Computed values

| Compound | Symmetry | Case | Theory | Remark | Result |
|---|---|---|---|---|---|
| monoclinic hafnium oxide | - | Si$_{\mathrm{Hf}}$–Ta$_{\mathrm{Hf}}$ pair, in its lowest form at each charge | DD-r²SCAN | not checked against measurements | Ω$_{rel}$ at q = 0 0.2 Å3 |
| theta-alumina | C2/m | Hf$_{\mathrm{Al}}$–Hf$_{\mathrm{Al}}$ pair, in its lowest form at each charge | r²SCAN | the pair may not be bound; not checked against measurements | relaxation volume at charge +2, Fermi level at the top of the valence band 21.5 Å3; ΔV$_{rel}$ (q = +2, E$_{F}$ = E$_{C}$) 35.8 Å3; formation energy shift per percent of tensile biaxial (001) strain, q = +2, at E$_{F}$ = E$_{V}$ -440 meV/%; dE^f/dε under [100] uniaxial tension, charge state +2, E$_{F}$ = E$_{V}$ -91 meV/% |